| Crystal | Space group | Case | Functional | Result |
|---|---|---|---|---|
| FeNi2GaN | P4/mmm, no. 123 | - | r2SCAN | unscreened plasma energy of free electrons 2.83 eV; least unscreened plasma energy over polarisations 2.76 eV; lowest plasmon 15.93 eV; sunlight absorbed by an opaque piece 52 %; daylight through a 10 nm film 33 %; width of hyperbolic range 0.00 eV |
| Sr2ZrRuO6 | Fm-3m, no. 225 | - | r2SCAN | nearest neighbours (Ru–O) 1.97 Å; nearest neighbours (Zr–O) 2.06 Å; nearest neighbours (Sr–O) 2.85 Å |
| Hf6NbIn5 | Cmmm, no. 65 | - | r2SCAN | unscreened plasma energy of free electrons 2.65 eV; lowest plasmon 14.26 eV; sunlight absorbed by an opaque piece 44 %; daylight through a 10 nm film 22 %; width of hyperbolic range 0.00 eV; mean interband ε2 from 800 to 2500 nm 41 |
| Ag3Au4Al2 | C2/m, no. 12 | - | r2SCAN | permittivity at 633 nm (ε1) -15; permittivity at 633 nm (ε2) 15 |
| ZrIr2Zn | P4/mmm, no. 123 | - | r2SCAN | absorption of a small sphere in water (400 to 700 nm) 11 μm²/μm³; absorption of a small sphere in water (700 to 1350 nm) 4.7 μm²/μm³ |
| C8H8CuN2O6 | P21/c, no. 14 | - | r2SCAN+rVV10 shifted to the HSE06 gap | onset of direct absorption at 1 per μm 5.49 eV; calculated onset above band gap 1.04 eV; onset of direct absorption at 10 per μm 5.93 eV; direct absorption at 589 nm 0.00 per μm; efficiency of an ideal solar cell 0.5 μm thick by direct absorption 0.0 % |
| Cs3TcN3 | C2/m, no. 12 | - | r2SCAN+rVV10 | mean Bader basin volume (Cs) 33.5 Å³; mean Bader basin volume (Tc) 14.1 Å³; mean Bader basin volume (N) 18.5 Å³ |
| Ti4MnPd3 | P4/mmm, no. 123 | - | r2SCAN | plasma frequency 2.88 eV; rms Fermi velocity 2.56 ×10⁵ m/s; resistivity times mean free path 16.9 ×10⁻¹⁶ Ω m²; lowest plasma frequency 1.48 eV; highest plasma frequency 3.36 eV; resistivity times mean free path along best axis 12.5 ×10⁻¹⁶ Ω m² |
| Mg2Zr3PdPt2Al | Amm2 | - | r2SCAN | bulk modulus 129 GPa |
| EuMoON2 | P1, no. 1 | - | r2SCAN | mean Bader basin volume (Eu) 16.1 Å³; mean Bader basin volume (Mo) 9.6 Å³; mean Bader basin volume (O) 11.9 Å³; mean Bader basin volume (N) 12.5 Å³ |
| Sn4Se3S | Pm, no. 6 | Sn-119 Moessbauer spectrometry | r2SCAN+rVV10 | mean isomer shift against CaSnO3 or SnO2 3.28 mm/s |
| Sc2FeRh | P4/mmm, no. 123 | - | r2SCAN | volume 17 Å³/atom |
| CuInTeS | Cc, no. 9 | - | r2SCAN+rVV10 | electron effective mass 0.09 m_e |
| Cs4Au6S5 | P31m | - | r2SCAN+rVV10 | gap slope with pressure -35.8 meV/GPa; calculated gap slope with log volume 0.60 eV; calculated least direct gap slope with log volume 0.48 eV; hydrostatic bulk modulus 16.9 GPa |
| Rb2PuTa2O7 | I4/mmm, no. 139 | - | r2SCAN+U | states at the Fermi level 0.34 per eV per atom |
| Rh2Ga3 | P-3m1, no. 164 | - | r2SCAN | mean Bader charge (Rh) -0.82 e; mean Bader charge (Ga) 0.54 e |
| Ni6ZnGa5 | Cmmm, no. 65 | - | r2SCAN | states at the Fermi level per eV per atom of its element (Ni 3d) 0.54; states at the Fermi level per eV per atom of its element (Zn 3d) 0.012; states at the Fermi level per eV per atom of its element (Ga 4s) 0.051; states at the Fermi level per eV per atom of its element (Ga 4p) 0.26 |
| Y3Au2Al | P4/mmm, no. 123 | - | r2SCAN | shear modulus 35.5 GPa; Young's modulus 93.2 GPa; Poisson ratio 0.31; density 8.19 g/cm³; hydrostatic bulk modulus 82.9 GPa; universal anisotropy index 0.30 |
| Hf4N3 | I4/mmm | - | r2SCAN | electrons per atom (filled shells, Hf 5d) 2.6; band centre from the Fermi level (filled shells, Hf 5d) -3.33 eV; electrons per atom (filled shells, N 2p) 4.1; band centre from the Fermi level (filled shells, N 2p) -5.52 eV |
| CsYbBr3 | Pm-3m, no. 221 | - | r2SCAN+rVV10 shifted to the HSE06 gap | onset of direct absorption at 10 per μm 3.60 eV; direct absorption at 589 nm 0.00 per μm; efficiency of an ideal solar cell 0.5 μm thick by direct absorption 2.7 % |
| K2Pb2SeS2 | C2/m, no. 12 | - | r2SCAN+rVV10 | band centre from the valence band top (filled shells, Se 4p) -1.08 eV; electrons per atom (filled shells, S 3p) 4.8; band centre from the valence band top (filled shells, S 3p) -2.18 eV |
| KYb(SO4)2 | P-1, no. 2 | - | r2SCAN | magnetisation 0.074 T |
| Sc2VInC | P4/mmm, no. 123 | - | r2SCAN | resistivity times mean free path along worst axis 39.6 ×10⁻¹⁶ Ω m²; spin polarisation of current 61 % |
| Sc6Ru5Ag | Immm, no. 71 | - | r2SCAN | wavelength (dip in reflectance) 460 nm; reflectance (dip in reflectance) 39 % |